## ClIPSbSr₄ (P2/m)
r²SCAN results
remark: doubtful
directionally averaged hole effective mass (harmonic mean): 0.613 mₑ

## indium gallium phosphide In₅GaP₆ (C2)
r²SCAN results
directionally averaged hole effective mass (harmonic mean): 0.179 mₑ

## BrIO₂Y₂ (P4mm)
r2SCAN+D3(BJ) results
remark: doubtful
directionally averaged hole effective mass (harmonic mean): 0.728 mₑ

## RbAu2PSe4 (I222)
LDA results
directionally averaged hole effective mass (harmonic mean): 0.713 mₑ

## I₂SSb₂Se (Pm), two-dimensional (2D) nanosheet, 1 layer
r2SCAN+D3(BJ) results
directionally averaged hole effective mass (harmonic mean): 0.874 mₑ

## CuBSTe (I212121)
GGA-PBEsol results
directionally averaged hole effective mass (harmonic mean): 0.302 mₑ
polycrystalline shear modulus in the Voigt-Reuss-Hill approximation: 43.51 GPa
polycrystalline Young's modulus (Hill): 113.0 GPa
maximum zone-centre vibrational frequency of the computational cell: 614.9 cm^-1
Voigt-Reuss-Hill Poisson ratio ν_VRH: 0.299
longitudinal acoustic velocity (polycrystalline average): 5.165 km/s

## ordered Ga₀.₂Al₀.₈N (Immm)
GAM results
remark: doubtful
directionally averaged hole effective mass (harmonic mean): 0.697 mₑ

## MgGaAlSe2S2 (C2)
GGA-PBEsol results
remark: doubtful
directionally averaged hole effective mass (harmonic mean): 0.560 mₑ

## potassium rhodium telluride KRhTe₂ (P3̄m1)
r2SCAN+D3(BJ) results
directionally averaged hole effective mass (harmonic mean): 0.649 mₑ

## ordered ZrS₁.₇₅Se₀.₂₅ (Cm), two-dimensional (2D) nanosheet, 2 layers
LDA results
directionally averaged hole effective mass (harmonic mean): 0.228 mₑ

## cesium rubidium palladium selenide Cs₃RbPd₂Se₄ (Cm)
GGA-PBEsol results
directionally averaged hole effective mass (harmonic mean): 1.055 mₑ
polycrystalline shear modulus in the Voigt-Reuss-Hill approximation: 11.65 GPa
polycrystalline Young's modulus (Hill): 30.82 GPa
maximum zone-centre vibrational frequency of the computational cell: 233.7 cm^-1
ΔE_mix vs. Immm Rb₂PdSe₂ and Immm Cs₂PdSe₂: 3.241 meV per atom
Voigt-Reuss-Hill Poisson ratio ν_VRH: 0.322

## tin zinc oxide Sn₂ZnO₃ (Pmn2₁), two-dimensional (2D) nanosheet, 1 layer
r²SCAN results
remark: doubtful
directionally averaged hole effective mass (harmonic mean): 2.153 mₑ

## MgSe₂SiTe₂Tl₂ (C2)
LDA results
remark: doubtful: the gap is so narrow that the bands may be inverted
directionally averaged hole effective mass (harmonic mean): 0.282 mₑ

## BeS₂Se₂Zn₃ (R3m)
r2SCAN+D3(BJ)-ATM results
directionally averaged hole effective mass (harmonic mean): 0.409 mₑ

## BiO₄Se₂Y₃ (Amm2)
GGA-PBEsol results
directionally averaged hole effective mass (harmonic mean): 0.617 mₑ
polycrystalline shear modulus in the Voigt-Reuss-Hill approximation: 34.50 GPa
polycrystalline Young's modulus (Hill): 91.51 GPa
maximum zone-centre vibrational frequency of the computational cell: 592.5 cm^-1
ΔE_mix vs. I4/mmm Bi₂O₂Se and I4/mmm Y₂O₂Se: 9.219 meV per atom
Voigt-Reuss-Hill Poisson ratio ν_VRH: 0.326

## lead cadmium tin sulfide PbCdSnS₃ (P3m1)
r2SCAN+rVV10 results
directionally averaged hole effective mass (harmonic mean): 0.450 mₑ

## PbGeGa2F10 (C2)
AM05 results
remark: doubtful
directionally averaged hole effective mass (harmonic mean): 5.115 mₑ

## beryllium selenide BeSe (P3̄m1)
sX-LDA results
directionally averaged hole effective mass (harmonic mean): 0.465 mₑ

## barium hafnium zirconium oxide Ba₂HfZr₂O₈ (C2/m)
OFR2 results
remark: doubtful
directionally averaged hole effective mass (harmonic mean): 2.657 mₑ

## CsRbMn2Br6 (P-6m2)
r2SCAN+rVV10 results
remark: not the ground state; doubtful
directionally averaged hole effective mass (harmonic mean): 1.066 mₑ

## rubidium chromium selenide RbCrSe₂ (R3̄m)
GGA-PBEsol results
directionally averaged hole effective mass (harmonic mean): 1.668 mₑ
polycrystalline shear modulus in the Voigt-Reuss-Hill approximation: 29.04 GPa
polycrystalline Young's modulus (Hill): 72.83 GPa
C11: 93.87 GPa
C12: 25.92 GPa
C13: 29.64 GPa

## GeSb₂SeTe₃ (Pm)
r2SCAN+rVV10 results
directionally averaged hole effective mass (harmonic mean): 0.140 mₑ

## Ga₄In₂S₃Te₃ (Cm), two-dimensional (2D) nanosheet, 1 layer
r2SCAN+D3(BJ) results
directionally averaged hole effective mass (harmonic mean): 0.276 mₑ

## Ga6Te3SeS2 (Cm)
r2SCAN+rVV10+SOC results
directionally averaged hole effective mass (harmonic mean): 0.375 mₑ